| formula | system | functional | remark | result |
|---|---|---|---|---|
| bilayer of GaSe-type GaInS2 (S-Ga-In-S from the bottom) on ZrS2 in AbC AccA stacking | bottom-up stacking notation, uppercase anions, strained into a commensurate 1×1 cell | HSE06-D3(BJ) on r2SCAN+rVV10 geometries | not checked against measurements | potential step ΔV (upper minus lower vacuum) -452.6 mV |
| a bilayer of H-WSeTe (Te-W-Se from the bottom) on H-WSeTe (Se-W-Te from the bottom) in AbA BcB stacking | sites lettered from the bottom, anions in capitals | rev-vdW-DF2 | not checked against measurements | potential step ΔV (upper minus lower vacuum) -31.7 mV; interlayer shear phonon frequency with the layers treated as rigid 13.6 cm-1; LB mode frequency (rigid-layer approximation) 22.7 cm-1; VB1–VB2 splitting at K 51 meV; ΔV (electrostatic potential averaged over atomic sites, top layer − bottom layer) -28.2 mV |
| a bilayer of α-In2Se3-type In2Te3 (fourfold side down) midway between AbBcA BaAcB and AbBcA CbBaC stacking | sites lettered from the bottom, anions in capitals | optB86b-vdW | not checked against measurements; rough, as the gap is nearly or fully closed; a layer's own planes slip at some shifts, so it may keep its form only by symmetry | potential step ΔV (upper minus lower vacuum) -1394.1 mV |
| an antiparallel bilayer of MgBr2 on SnSe2 in AbC CbA stacking | sites lettered from the bottom, anions in capitals, strained to a common lattice | HSE06-D3(BJ) on r2SCAN+rVV10 geometries | not checked against measurements | potential step ΔV (upper minus lower vacuum) 41.4 mV |
| bilayer of GaSe-type Ga2SSe (S-Ga-Ga-Se from the bottom) on PtSe2 midway between AbC AbbA and AbC BccB stacking | bottom-up stacking notation, uppercase anions, strained into a commensurate 1×1 cell | optB86b-vdW | not checked against measurements | potential step ΔV (upper minus lower vacuum) 349.0 mV |
| bilayer of PtSSe (S-Pt-Se from the bottom) in AbC BcA stacking | stacking sequence read from the bottom up, capital letters denote anions | HSE06-D3(BJ) on r2SCAN+rVV10 geometries | not checked against measurements | potential step ΔV (upper minus lower vacuum) 1428.8 mV |
| AP-stacked CdI₂-type ZnI₂ bilayer in the AbC AcB registry | stacking sequence read from the bottom up, capital letters denote anions | rev-vdW-DF2 | not checked against measurements | potential step ΔV (upper minus lower vacuum) 8.8 mV; interlayer shear phonon frequency with the layers treated as rigid 12.4 cm-1; LB mode frequency (rigid-layer approximation) 24.0 cm-1; ΔV (electrostatic potential averaged over atomic sites, top layer − bottom layer) 9.2 mV |
| bilayer with HfSe₂ below and ZrSSe above, AbC CaB stacking, ZrSSe layered S-Zr-Se from the bottom | bottom-up stacking notation, uppercase anions, strained into a commensurate 1×1 cell | optB86b-vdW | not checked against measurements | potential step ΔV (upper minus lower vacuum) -90.7 mV |